Calculated properties

Compound & Case & Method & Remark & Binding energy Eb of the hafnium 4f7/2 level with respect to the vacuum level of the surface without adsorbates (calibrated to one measured line) [eV] \\
\hline
clean m-HfO2(-111) & surface Hf atom (bonded to 6 O, and to O and C of the adsorbate; 0.9 Å below the adsorbate-free surface's top heavy atom) beside intact adsorbed CO2, adsorbed at an areal density of 0.76/nm² & PBEsol ΔSCF on r2SCAN+rVV10 geometries & its lab check passed, but had no case like this; its calibration, in a metal, may not carry over; less sure for a transition metal in a compound & 21.53 \\